Formula & Space group & Case & Functional & Remark & Result & measured \\
\hline
Zr4CdGa & I422 & +1% uniaxial strain along [110] & rev-vdW-DF2 & - & DOS within ~0.2 eV of E$_F$ 1.077 states/eV per atom & - \\
gray antimony (Sb) & - & - & DFT-LDA & doubtful: the k-mesh, or the interpolation on it, may be too coarse & DOS within ~0.2 eV of E$_F$ 0.071 states/eV per atom & - \\
In$_4$GaN$_2$Sb$_3$ & R3m & - & r2SCAN meta-GGA & - & DOS within ~0.2 eV of E$_F$ 0.177 states/eV per atom & - \\
CaNiPN & P4/nmm & - & revTPSS & - & DOS within ~0.2 eV of E$_F$ 0.392 states/eV per atom & - \\
Nb$_2$MoRu$_4$Cu & P4/mmm & same cell size and shape as Nb$_2$MoRu$_4$Ag & DFT-LDA & - & DOS within ~0.2 eV of E$_F$ 0.853 states/eV per atom & - \\
ScAgCd$_2$ & Fm-3m & - & DFT (PBEsol) & - & DOS within ~0.2 eV of E$_F$ 0.434 states/eV per atom; average v$_F$ 5.734 10⁵ m/s & - \\
AlZrSiN & P63mc & - & PBEsol+SOC & - & DOS within ~0.2 eV of E$_F$ 0.575 states/eV per atom & - \\
Cu2GeSTe2 & Imm2 & +1.5% uniaxial strain along [001] & r2SCAN meta-GGA & - & DOS within ~0.2 eV of E$_F$ 0.256 states/eV per atom; E(ε) − E(0) 0.585 meV/atom; applied uniaxial stress (σ > 0 for tension) 0.559 GPa & - \\
MgHfSb & P4/nmm & - & r2SCAN meta-GGA & - & DOS within ~0.2 eV of E$_F$ 0.295 states/eV per atom; orientationally averaged unscreened plasma frequency 3.172 eV; unscreened plasma energy in the basal plane 3.816 eV; c-axis unscreened plasma energy 1.025 eV; bulk resistivity × MFP, directional mean 30.96 10⁻¹⁶ Ω m²; product of resistivity and electron mean free path in the ab plane 21.45 10⁻¹⁶ Ω m² & - \\
ZrGaAl$_2$ & I4/mmm & external pressure of 15 GPa & vdW-DF3-opt1 & - & DOS within ~0.2 eV of E$_F$ 0.293 states/eV per atom; average v$_F$ 6.778 10⁵ m/s & - \\
L12 MnPt$_3$ & - & - & SCAN & - & DOS within ~0.2 eV of E$_F$ 0.634 states/eV per atom; average v$_F$ 5.124 10⁵ m/s; DOS spin polarization near E$_F$ 30.89 %; max. atomic spin moment m$_s$ 4.008 μB & ordered moment 3.6 μB (Cu3Au type, for Mn, 77 K, neutron diffraction and magnetization) \\
ErAl2 & P6/mmm & - & PBEsol+SOC & doubtful & DOS within ~0.2 eV of E$_F$ 2.625 states/eV per atom & - \\
ordered Hf$_{0.5}$Ti$_{1.5}$CN & I4/mmm & - & HISS & - & DOS within ~0.2 eV of E$_F$ 0.230 states/eV per atom & - \\
Pd$_5$Sn & C2/m & biaxial ε$_∥$ = -3%, (010) plane & OFR2 & - & DOS within ~0.2 eV of E$_F$ 0.598 states/eV per atom & - \\
VPd & P4/mmm & - & WC+SOC & - & DOS within ~0.2 eV of E$_F$ 0.952 states/eV per atom; average v$_F$ 3.817 10⁵ m/s & - \\
YAu2Si2 & I4/mmm & +6.75% shear strain between [110] and [001] & r2SCAN meta-GGA & - & DOS within ~0.2 eV of E$_F$ 0.228 states/eV per atom; E(ε) − E(0) 17.03 meV/atom; shearing stress (τ) 4.402 GPa & - \\
Ni$_4$BP & P4/mmm & - & HSEsol & - & DOS within ~0.2 eV of E$_F$ 0.314 states/eV per atom & - \\
Cr$_3$Si & Fm-3m & +1.6% uniaxial strain parallel to [001] & r2SCAN-L & doubtful & DOS within ~0.2 eV of E$_F$ 0.503 states/eV per atom; average v$_F$ 2.736 10⁵ m/s; DOS spin polarization near E$_F$ -85.06 %; max. atomic spin moment m$_s$ 1.648 μB; E(ε) − E(0) 1.446 meV/atom; applied uniaxial stress (σ > 0 for tension) 3.248 GPa & - \\
TaV2Mn & Immm & - & DFT (PBEsol) & - & DOS within ~0.2 eV of E$_F$ 0.720 states/eV per atom; average v$_F$ 4.084 10⁵ m/s; G$_{Hill}$ 79.78 GPa; Young's modulus E in the Hill approximation 214.2 GPa; Hill-averaged Poisson ratio 0.343; speed of sound (longitudinal, polycrystalline) 5.649 km s⁻¹ & - \\
NbZr$_2$C & Cmcm & biaxial ε$_∥$ = +3%, (010) plane & r2SCAN meta-GGA & - & DOS within ~0.2 eV of E$_F$ 0.883 states/eV per atom; E(ε) − E(0) 25.09 meV/atom; avg. in-plane stress (+ = tension) 7.597 GPa & - \\
Pd$_2$CuSn & I4/mmm & biaxial ε$_∥$ = -1.5%, (010) plane & HSE06 hybrid DFT & - & DOS within ~0.2 eV of E$_F$ 0.303 states/eV per atom; average v$_F$ 10.02 10⁵ m/s; avg. in-plane stress (+ = tension) -1.252 GPa & - \\
Rh2Cu3 & R-3m & - & DFT (PBEsol) & - & DOS within ~0.2 eV of E$_F$ 1.277 states/eV per atom; DOS spin polarization near E$_F$ -29.73 %; G$_{Hill}$ 72.16 GPa; Young's modulus E in the Hill approximation 191.2 GPa; C$_{11}$ 294.6 GPa; C$_{12}$ 135.6 GPa & - \\
ordered HfS$_{0.5}$SeTe$_{0.5}$ & P3m1 & - & rVV10 & - & DOS within ~0.2 eV of E$_F$ 0.194 states/eV per atom; G$_{Hill}$ 18.73 GPa; Young's modulus E in the Hill approximation 47.41 GPa; C$_{11}$ 100.2 GPa; C$_{12}$ 22.72 GPa; C$_{13}$ 11.91 GPa & - \\
Zn$_2$Al & Fm-3m & - & r2SCAN meta-GGA & - & DOS within ~0.2 eV of E$_F$ 0.312 states/eV per atom; average v$_F$ 12.82 10⁵ m/s; orientationally averaged unscreened plasma frequency 8.899 eV; bulk resistivity × MFP, directional mean 8.244 10⁻¹⁶ Ω m² & - \\
TaAgNiCu & I-4m2 & same cell size and shape as TaRhNiCu & r2SCAN meta-GGA & - & DOS within ~0.2 eV of E$_F$ 0.676 states/eV per atom; average v$_F$ 2.518 10⁵ m/s; DOS spin polarization near E$_F$ -17.46 %; max. atomic spin moment m$_s$ 0.277 μB; orientationally averaged unscreened plasma frequency 3.399 eV; unscreened plasma energy in the basal plane 3.723 eV & - \\
CdHgMgO$_4$Sn & Cm, monoclinic & - & DFT-LDA & - & DOS within ~0.2 eV of E$_F$ 0.113 states/eV per atom & - \\
In$_2$GaAsBi$_2$ & Imm2 & same cell size and shape as In$_2$GaAsSb$_2$ & r2SCAN+D3(BJ) & - & DOS within ~0.2 eV of E$_F$ 0.051 states/eV per atom & - \\
Ir$_2$RhZn & I-4m2 & - & HSEsol & - & DOS within ~0.2 eV of E$_F$ 0.440 states/eV per atom; average v$_F$ 5.474 10⁵ m/s & - \\
Ru2GaAl & P4/mmm & - & revTPSS & - & DOS within ~0.2 eV of E$_F$ 0.820 states/eV per atom; average v$_F$ 4.510 10⁵ m/s & - \\
GdAgO & P4/nmm & - & DFT-LDA & - & DOS within ~0.2 eV of E$_F$ 0.174 states/eV per atom; DOS spin polarization near E$_F$ -14.02 %; max. atomic spin moment m$_s$ 6.855 μB & - \\
ScRu$_3$B$_2$ & P6/mmm & - & GAM & - & DOS within ~0.2 eV of E$_F$ 0.642 states/eV per atom & - \\
VSi & P2$_1$3 & - & HSE06 hybrid DFT & - & DOS within ~0.2 eV of E$_F$ 0.297 states/eV per atom & - \\